Calculated properties

r2SCAN predicts that Fe3S4 (space group P63/m) has a heat of formation of -0.35 eV/atom. HSE06 predicts that AsGa3In3P5 (space group Pm) has a heat of formation of -0.33 eV/atom. LDA gives ScIn2AlGaN5 (space group Cm) a heat of formation of -0.95 eV/atom. PET-OMat-S (machine-learned potential) gives BaInP (space group Pnma) a heat of formation of -0.76 eV/atom.